Calculated properties

c-In2O3, Hg_In center, charge +1, on the In site with 6 O at 2.13 to 2.23 Å, atom: In with 6 O at 2.11 to 2.27 Å, 3.4 Å from the defect / r2SCAN / In Bader charge q (ground state) 1.93 e / Bader charge difference Δq of In (defective minus pristine crystal) 0.00 e